First-principles data

- isolated slab with 6 metal-atom layers built from bulk ferroelectric Pca21 ZrO2 in the (001) orientation, polar axis c, 1×2 cell, with 2 × (OH⁻ added on the positive face and H⁺ added on the negative face), doped with 2 N for O and 1 O vacancy per 53 Å² cell, dopants in the middle layers: r2SCAN+rVV10 (remark: not checked against measurements; the doped film is only metastable; sensitive to the arrangement of H; the k-mesh can miss a band edge) ionisation energy (polarization's positive face) 5.58 eV, ionisation energy (polarization's negative face) 4.49 eV, electron affinity (polarization's positive face) 2.96 eV, electron affinity (polarization's negative face) 1.87 eV, computed band gap (counting any surface states) 2.62 eV
- 4H-SiC, C_Si-Cl_C pair, 4H host, complex of charge +1 spanning the C site (4 Si atoms 1.88–1.90 Å away) and the Si site (4 C atoms 1.88–1.89 Å away): r²SCAN Bader charge of C (one atom 1.3 Å from the defect's centre) -0.31 e, Bader charge of C (mean over 3 atoms 2.0 Å from the defect's centre) -2.05 e, Bader charge of Si (mean over 3 atoms 3.0 Å from the defect's centre) 2.72 e, Bader charge of C (mean over 2 atoms 3.4 Å from the defect's centre) -2.73 e, Bader charge of Si (mean over 3 atoms 3.5 Å from the defect's centre) 2.74 e, Bader charge of C (mean over 3 atoms 4.1 Å from the defect's centre) -2.75 e
- bond scission of adsorbed CH2CH that gives C2H2* and H* on rhodium (111): RPBE//rev-vdW-DF2 activation barrier from the adsorbed reactant 0.28 eV
- amorphous oxide of In and Zn in the atomic ratio 1:2, O atom (bonded to 3 In and 1 Zn; 3.31 Å from the defect) at interstitial H (charge +1; as a hydroxyl; nearest metals Zn at 2.5 Å, Zn at 2.6 Å, In at 2.6 Å, In at 2.6 Å and Zn at 2.8 Å): r²SCAN (remark: not checked against measurements; a learned potential made the glass; without the cell's charged background, about 0.2 eV higher per unit of positive charge; with the core hole its sign may differ) initial-state O 1s binding-energy shift (relative to its element's mean in the defect-free film) 0.07 eV, initial-state O 1s binding-energy shift (relative to the same atom without the defect) 0.13 eV
- (Sc, Nb) co-doped monoclinic HfO2 (P21/c) with 6.25% Sc and 6.25% Nb on the cation sites, no applied stress, one SQS realization with cell contents Hf28Sc2Nb2O64: DFT-LDA mean static permittivity (at fixed strain) 18.3, lowest principal static permittivity (at fixed strain) 14.8, middle principal static permittivity (at fixed strain) 19.1, highest principal static permittivity (at fixed strain) 21.1
- amorphous oxide with a metal composition of In:Ga:Zn = 5:1:3, O atom (bonded to 1 Ga and 2 Zn; 1.67 Å from the defect) at interstitial H (charge -1; as a hydroxyl; nearest metals Ga at 2.4 Å, Ga at 2.5 Å, In at 2.6 Å, Zn at 3.0 Å and In at 3.1 Å): r²SCAN (remark: such values missed their lab check; a learned potential made the glass; it may ionize in a larger cell; metals trap two of the electrons, and in HSE06 such forms are almost never as stable as charge +1; includes a lasting rearrangement of the glass) quadrupole coupling C_Q of ¹⁷O -2.98 MHz, field-gradient asymmetry η 0.34
- wet-etch step in which aqueous OH⁻ cleaves the Ge-H bond of the Ge cluster model GeH2(GeH3)-H, adduct-free direct alternative to the lowest reaction path identified, at 1 M etchant with 3 more explicit waters: PBE0-D3(BJ)/SMD//B3LYP-D4 (remark: this method missed its lab check; ωB97M-V's barriers for Ge and SiGe are far above those from measured etch rates) Gibbs energy barrier at 25 °C (largest rise from the reactants or any minimum reached first) 133.2 kJ/mol
- amorphous Ta2O5 surface bearing 4.7 OH groups per nm², reaction O-H* + Ru(tmm)(CO)3 → O-Ru(CO)3(tmm·H)* (Ru(tmm)(CO)3 = tricarbonyl(trimethylenemethane)ruthenium) at a full inhibitor layer of butanethiol (bound by BuSH + OH* → C4H9S* + H2O; 3.1 per nm²), less one molecule per cell,, 1.27 nm² supercell, gas pressure 10 Pa: transition-state theory on rev-vdW-DF2//r2SCAN+rVV10 (remark: not checked against measurements; an unconfirmed saddle; one patch of a glass that a learned potential made; the product can fall back, so it assumes a further step that takes 1 s; the slab has a lower form; with estimated vibrations) log10 of the net rate per site in s⁻¹, ignoring competing reactions (150 °C) -6.6, log10 of the net rate per site in s⁻¹, ignoring competing reactions (250 °C) -8.1, log10 of the net rate per site in s⁻¹, ignoring competing reactions (350 °C) -9.0
- N-Ga2Al dangling bond near the polar Al0.25Ga0.75N/Si3N4 interfaces, 1.0 Å into the Al0.25Ga0.75N from interface 2, the N face, (000-1), of Al0.25Ga0.75N against Si3N4, total charge 0, reaction: N-H + H′2 → N-H′ + HH′: HSE (remark: one path at one site in one model; an end point may not be fully relaxed; not checked against measurements) energy of the initial state relative to the neutral passivated site alone and H2 in the gas 0.88 eV
- a free-standing (100) film of 4 cation layers cut from polar orthorhombic (Pca21) HfO2, polar axis c, bare: r2SCAN+rVV10 (remark: the same calculation in HSE06 missed its lab check; the k-mesh can miss a band edge) ionisation energy (from the bulk band edge, mean of both faces) 7.94 eV
- gas-phase reaction Co(CO)2(NO)(N2) → Co(CO)2(NO) + N2: a collision-limit estimate on ωB97M-V//PBE0-D3(BJ) (remark: not checked against measurements; the functionals disagree widely; spin-contaminated; at the collision or kT/h limit) log10 of an upper bound on the high-pressure rate constant in s⁻¹ (300 °C) 13.1, log10 of an upper bound on the high-pressure rate constant in s⁻¹ (400 °C) 13.1
- a-InGaZnO4 model prepared by cooling at 270 K/ps, O atom (bonded to 3 In and 1 Ga; 2.93 Å from the defect) at an O vacancy holding one H (charge -1; as H on metal; the missing O was bonded to 2 In and 1 Ga; nearest metals Zn at 1.7 Å, In at 2.0 Å, In at 2.5 Å, Zn at 3.0 Å and Ga at 3.5 Å): HSE06 on r2SCAN geometries (remark: such values missed their lab check; a learned potential made the glass; it may ionize in a larger cell; metals trap two of the electrons, and in HSE06 such forms are almost never as stable as charge +1) quadrupole coupling C_Q of ¹⁷O -1.61 MHz